Calculated properties

ωB97M-V//ωB97X-D3(BJ) predicts that gaseous RuF2(OH) (name: difluoro(hydroxo)ruthenium) has a relative electronic energy of the doublet state (quartet = 0) of 0.15 eV.

PBE0-D3(BJ)//ωB97X-D3(BJ) predicts that gaseous RhCl2 (name: rhodium dichloride) (remark: the doublet is spin-contaminated, so the true gap may differ much) has a relative electronic energy of the doublet state (quartet = 0) of 0.35 eV.

ωB97M-V//ωB97X-D3(BJ) gives gaseous PdF2⁺ (quartet, cation of: palladium difluoride) (remark: a ground state's spin is unsure) a relative electronic energy of the doublet state (quartet = 0) of 0.04 eV.

B2GP-PLYP-D3(BJ)//ωB97X-D3(BJ) predicts that gaseous Rh(C5Me5)⁻ (quartet, anion of: (pentamethylcyclopentadienyl)rhodium) (remark: the doublet is spin-contaminated, so the true gap may differ much) has a relative electronic energy of the doublet state (quartet = 0) of 0.37 eV.